- Nb2CrIr9 (P4/mmm), neutral Ir vacancy (site 4 of 4), 48-atom cell: PBEsol density of states within about 0.4 eV of the Fermi level 0.664 states/eV per atom, spin polarisation near the Fermi level 23.69 %, net spin moment of the cell 4.342 μB, largest spin moment on one atom 1.681 μB
- BaRu2O8 (110) (#12), 9.4 Å thick: PBEsol surface energy 0.04 J/m2
- CsPtF6 (#166): PBEsol elastic constant C33 27.13 GPa, elastic constant C44 2.25 GPa, Poisson's ratio (Hill average) 0.339, longitudinal speed of sound in a polycrystal 2.004 km/s, transverse speed of sound in a polycrystal 0.990 km/s, elastic Debye temperature 125.2 K
- ZrPt4HgAu3 (#42): r²SCAN (remark: doubtful: the cell and its end members may not have kept one structure) energy of mixing from ZrPt4Au4 and ZrPt4Hg4 in the I4/mmm structure -7.161 meV/atom
- VP4 (#12): HSE06 density of states within about 0.2 eV of the Fermi level 0.242 states/eV per atom
- Fr3K2AgSbP (#160): PET-MAD-S 1.6 (machine-learned potential) volume 39.4 Å³/atom
- alpha-UO3 (10-10) (#164), 16.3 Å thick: PBEsol ionization energy 7.35 eV
- Zn2OSe (#122): PBEsol bulk modulus 96 GPa
- ZrTaC2 (010) (#59), 4.6 Å thick: PBEsol density of states within about 0.2 eV of the Fermi level 0.402 states/eV per atom
- Nb3CN2 (P21), (110) surface, 8.8 Å film: HSE06 calculated band gap 0.00 eV
- GeBi4S7 (#8), neutral antisite Ge on the S sublattice (site 5 of 7), cell size N_atoms = 36: r2SCAN+rVV10 mean outward shift of the defect site's first shell of neighbours -0.014 Å, largest shift of a host atom 0.323 Å
- Ti2FeAl3 (10-10) (#194), 8.7 Å thick: HSE06 net moment 0.56 μB/atom
- BaCaPt2Ga2 (P-3m1), Hf substituting for Ca, 1 in 4: r2SCAN+rVV10 (remark: doubtful: it includes the strain energy of another functional's geometry) substitution energy -0.17 eV
- Ti5CuSb3 (#193), Nb-on-Ti substitution (8-fold site), site fraction 1/20: r²SCAN density of states within about 0.4 eV of the Fermi level 0.650 states/eV per atom
- CdFe2O4 (I41/amd), neutral O vacancy, 28-atom cell: CAM-B3LYP (remark: doubtful: the result may have an error that comes from the set-up or the analysis) calculated widest gap near the Fermi level 3.730 eV, calculated gap between filled and empty levels 3.730 eV; vs experimental value: CdFe2O4 (Fd-3m): band gap = 2.3 eV (n-type)
- AgInBi (#216): PET-OMAD-S (machine-learned potential) lowest optical phonon at the zone centre (negative if imaginary) 84.03 cm⁻¹